Calculated properties

BiIn26N27 (F-43m)
functional: r²SCANh
energy of formation: -0.04 eV per atom

orthorhombic Ba4MgSi2N6 (Fddd, no. 70)
functional: r²SCAN+rVV10
energy of formation: -1.22 eV per atom

cubic Ta3Cd2N (P4_132, no. 213)
functional: r2SCAN meta-GGA
energy of formation: -0.32 eV per atom

hexagonal Nb3GaC2 (P6_3/mmc, no. 194)
functional: r2SCAN meta-GGA
energy of formation: -0.64 eV per atom

monoclinic LaSc11Al12N24 (Pm, no. 6)
functional: HSE06 hybrid DFT
energy of formation: -1.55 eV per atom

monoclinic USb2O6 (C2/m, no. 12)
functional: r²SCAN+D4
energy of formation: -2.28 eV per atom

monoclinic LiBi3S5 (C2/m, no. 12)
functional: r2SCAN meta-GGA
energy of formation: -0.62 eV per atom

hexagonal BaZnOS (P6_3mc, no. 186)
functional: r2SCAN meta-GGA
energy of formation: -1.99 eV per atom